{"compound": "triclinic HfSe2I2", "space_group": "P-1, triclinic", "method": "BEEF-vdW", "formation energy [eV per atom]": -1.0}
{"compound": "PtSe4", "space_group": "P21/c", "method": "r2SCAN+D3(BJ)", "formation energy [eV per atom]": -0.2}
{"compound": "Sr6CuAg5Zn6", "space_group": "P-62m", "method": "r2SCAN+D3(BJ)", "formation energy [eV per atom]": -0.2}
{"compound": "hexagonal TaSn2", "space_group": "P6_222, hexagonal", "method": "r2SCAN+SOC", "remark": "doubtful: it includes the strain energy of another functional's geometry", "formation energy [eV per atom]": 0.1}
{"compound": "monoclinic ordered WS1.5Te0.25Se0.25", "space_group": "Pm, monoclinic", "method": "r2SCAN+rVV10", "remark": "doubtful: it includes the strain energy of another functional's geometry", "formation energy [eV per atom]": -0.8}
{"compound": "hexagonal Y6NiSi2", "space_group": "P-62m, hexagonal", "method": "optB86b-vdW", "formation energy [eV per atom]": -0.5}
{"compound": "tetragonal CaCoSi", "space_group": "P4/nmm, tetragonal", "method": "PET-OMat-S (machine-learned potential)", "formation energy [eV per atom]": -0.5}
{"compound": "Sc2InN3", "space_group": "Pmmn", "method": "hybrid DFT (HSE06)", "remark": "doubtful: it includes the strain energy of another functional's geometry", "formation energy [eV per atom]": -1.3}
{"compound": "monoclinic ordered Cs0.5Rb0.5KPtTe2", "space_group": "C2, monoclinic", "method": "SOGGA11", "formation energy [eV per atom]": -0.7}
{"compound": "trigonal Zn6Te5S", "space_group": "P31m, trigonal", "method": "OFR2", "remark": "doubtful: it includes the strain energy of another functional's geometry", "formation energy [eV per atom]": -0.5}
{"compound": "trigonal Rb3K3Cd6As5P", "space_group": "P31m, trigonal", "method": "DFT (r2SCAN)", "formation energy [eV per atom]": -0.5}
{"compound": "Rh4Cu2Ag3", "space_group": "Immm", "method": "r2SCAN+rVV10", "remark": "doubtful: it includes the strain energy of another functional's geometry", "formation energy [eV per atom]": 0.2}
{"compound": "orthorhombic BaCdS2", "space_group": "Pnma, orthorhombic", "method": "DFT (LDA)", "formation energy [eV per atom]": -1.6}
{"compound": "Pb2Cd2SnSe5", "space_group": "R-3m", "method": "DFT (LDA)", "remark": "doubtful: it includes the strain energy of another functional's geometry", "formation energy [eV per atom]": -0.5}
{"compound": "monoclinic ordered W0.4Mo0.6Se2", "space_group": "Cm, monoclinic", "system": "2D sheet, 1 layer", "method": "r2SCAN-L", "remark": "doubtful: it includes the strain energy of another functional's geometry", "formation energy [eV per atom]": -0.6}
{"compound": "SrScCuTe3", "space_group": "Cmcm", "method": "DFT (PBEsol)", "formation energy [eV per atom]": -1.1}